Simulation summary

When BaCdO$_{2}$ [Pnma] is calculated with HSE06, the computed bandgap energy is 2.26 eV.
We ran HSE06 on O$_{6}$SnTeTl$_{2}$ [P-31c] and found that its computed bandgap energy is 3.50 eV.
We ran PBE on cadmium chromate (CdCrO$_{4}$) [I4$_{1}$/amd] and found that its computed bandgap energy is 2.09 eV.
We ran HSE06 on BaBiS$_{2}$Te [P2$_{1}$] and found that its computed bandgap energy is 0.00 eV.
We ran HSE06 on CsORb [R3m] and found that its computed bandgap energy is 2.25 eV.
We ran HSE06 on O$_{4}$PbSn$_{3}$ [P4/nmm] and found that its computed bandgap energy is 1.02 eV.
When NbTeCl [Pnma] is calculated with HSEsol, the computed bandgap energy is 0.00 eV.
We ran HSE06 on Ge$_{2}$La$_{2}$O$_{11}$Ti$_{2}$ [C2/m] and found that its computed bandgap energy is 4.03 eV.
We ran HSE06 on trirutile O$_{6}$V$_{2}$W and found that its computed bandgap energy is 2.09 eV.
We ran PBE on Cu$_{3}$Gd [Cmcm] and found that its computed bandgap energy is 0.00 eV.
We ran r²SCAN on AuPSr [P-6m2] and found that its computed bandgap energy is 0.00 eV.
We ran r²SCAN on Au2PdSn [Pmmn] and found that its computed bandgap energy is 0.00 eV.
We ran PBE on La$_{5}$Mg$_{3}$ [Cmmm] and found that its computed bandgap energy is 0.00 eV.
When WReO4 [P21] is calculated with r²SCAN, the computed bandgap energy is 0.00 eV.
When barium titanium sulfide (BaTiS$_{3}$) [Pm-3m] is calculated with r2SCAN+rVV10, the computed bandgap energy is 0.00 eV. In the lab, BaTiS3 (hexagonal, P63cm) shows a band gap of 0.3 eV (approximate value).
We ran r2SCAN+U on Sr4MnO5 [P3m1] and found that its computed bandgap energy is 0.27 eV.
We ran HSE06 on CrF$_{6}$K$_{2}$Mg [P4/mmm] and found that its computed bandgap energy is 4.00 eV.
We ran r²SCAN on BNTi [Cmcm] and found that its computed bandgap energy is 0.00 eV.
When Al$_{2}$BH$_{12}$Li$_{3}$ [Cmc2$_{1}$] is calculated with r²SCAN, the computed bandgap energy is 6.00 eV.
When Hf3Cu2P4 [P-3m1] is calculated with r²SCAN, the computed bandgap energy is 0.00 eV.
We ran r²SCAN on Ti3SiC4 [Immm] and found that its computed bandgap energy is 0.00 eV.
We ran PBE0 on BaO$_{6}$Sr$_{2}$W [R3] and found that its computed bandgap energy is 5.33 eV.
We ran r²SCAN on LiO$_{4}$RhTi [Imma] and found that its computed bandgap energy is 1.38 eV.
When HgF [I4/mmm] is calculated with HSE06, the computed bandgap energy is 2.16 eV.